{"compound": "hexagonal diamond Si", "space_group": "P63/mmc", "system": "(10-11) slab, 4.4 Å slab, dangling bonds saturated with H", "method": "HSE06 hybrid DFT", "electron affinity (EA) [eV]": 3.1}
{"compound": "Pt3TeS2Se3", "space_group": "Cm", "system": "sheet, 1 layer", "method": "r2SCAN meta-GGA", "remark": "doubtful", "electron affinity (EA) [eV]": 4.2}
{"compound": "MgTl2SiTe4", "space_group": "I-42m", "system": "(100) surface, 12.5 Å film", "method": "r2SCAN meta-GGA", "electron affinity (EA) [eV]": 4.6}
{"compound": "tetragonal CdSn4Te5", "space_group": "I4", "system": "(100) slab, 9.8-Å-thick slab", "method": "HSE06 hybrid DFT", "electron affinity (EA) [eV]": 3.9}
{"compound": "monoclinic Ga4BNP4", "space_group": "Cm", "system": "(010) slab, 5.4-Å-thick slab", "method": "r2SCAN meta-GGA", "electron affinity (EA) [eV]": 4.9}
{"compound": "Rh2O3(II)-type In2O3", "system": "(010) slab, 11.1-Å-thick slab", "method": "r2SCAN meta-GGA", "electron affinity (EA) [eV]": 5.9, "measured": "In2O3 (Ia-3): electron affinity 4.45 eV"}
{"compound": "monoclinic Ag2HgSiSe3Te", "space_group": "Cm", "system": "(010) slab, 8.3-Å-thick slab", "method": "HISS+SOC", "electron affinity (EA) [eV]": 4.1}
{"compound": "orthorhombic V2Cr2GaSe8", "space_group": "Imm2", "system": "(110) slab, 10.1-Å-thick slab", "method": "HSEsol", "remark": "doubtful: this k-mesh is coarse for a metal", "electron affinity (EA) [eV]": 4.8}
{"compound": "trigonal Mg2CoBr6", "space_group": "P-31m", "system": "two-dimensional crystal, thickness 1 layer", "method": "HSEsol", "electron affinity (EA) [eV]": 4.2}
{"compound": "rhombohedral WS2", "system": "two-dimensional crystal, 2 layers thick", "method": "HSE06+D3(BJ)", "remark": "doubtful", "electron affinity (EA) [eV]": 3.8}
{"compound": "rhombohedral LaYGeSe", "space_group": "R3m", "system": "(11-20) slab, 8.4-Å-thick slab", "method": "r2SCAN meta-GGA", "electron affinity (EA) [eV]": 3.4}
{"compound": "K2Pb2AsSb", "space_group": "P3m1", "system": "(11-20) surface, 8.8 Å film", "method": "DFT (PBEsol)", "electron affinity (EA) [eV]": 2.3}
{"compound": "trigonal Y3ScC2Se2", "space_group": "P3m1", "system": "(11-20) slab, 5.5-Å-thick slab", "method": "r2SCAN meta-GGA", "electron affinity (EA) [eV]": 3.1}
{"compound": "rhombohedral MgPb2Sn2S5", "space_group": "R3m", "system": "(11-20) slab, 8.0-Å-thick slab", "method": "HSE06 hybrid DFT", "electron affinity (EA) [eV]": 2.9}
{"compound": "orthorhombic YbCeSe3", "space_group": "Cmcm", "system": "(100) slab, 6.0-Å-thick slab", "method": "HSE06 hybrid DFT", "electron affinity (EA) [eV]": 4.8}
{"compound": "trigonal SnPt2Se6", "space_group": "P-31m", "system": "two-dimensional crystal, thickness 1 layer", "method": "HSE06+D3", "electron affinity (EA) [eV]": 4.0}